## Mg3CdSe2Te2 [R3m]
DFT (r2SCAN) results
wavenumber of the lowest-lying optical phonon at the Brillouin zone centre (negative if imaginary): 29.95 cm⁻¹

## HgCaNaSb [F-43m]
DFT (PBEsol) results
E_f: -0.6 eV atom⁻¹

## B₄N₂PAs [P3m1], under 3 GPa
hybrid DFT (HSE06) results
remark: without LO-TO splitting
maximum zone-center phonon frequency (no LO-TO splitting): 1075 cm⁻¹

## MoRb₂Cl₄Br₂ [I4/mmm]
PET-OMat-S (machine-learned potential) results
E_f: -1.5 eV atom⁻¹

## WTe₃Se₈ [R-3m], under 1 GPa
r2SCAN+SOC results
remark: doubtful
electronic density of states near the Fermi level (within about 0.4 eV): 0.353 states/eV per atom

## CrP [Cmcm]
DFT (PBEsol) results
crystal density: 6.004 g cm⁻³
mean nearest-neighbour distance: 2.232 Å
unit-cell edge length a: 2.968 Å
length of lattice vector b: 7.951 Å
cell parameter along the c axis: 3.889 Å
average nearest-neighbor distance at the 2-coordinate P site: 2.261 Å
experimental value: CrP (Pnma): density = 5.49 g/cm³ (theoretical density)

## Mo₃TaTi₂ [Cmmm]
DFT (PBEsol) results
electronic density of states near the Fermi level (within about 0.2 eV): 1.462 states/eV per atom
G_Hill: 37.01 GPa
aggregate Young's modulus Y (VRH): 104.7 GPa
Poisson's ratio (Hill): 0.414
longitudinal acoustic velocity (polycrystalline average): 5.034 km/s
shear sound speed (polycrystalline): 1.927 km/s

## NbFr₂SeCl₅ [I4mm], [001] axis strained by +3%, remaining dimensions unchanged
DFT (PBEsol) results
ε(0): 8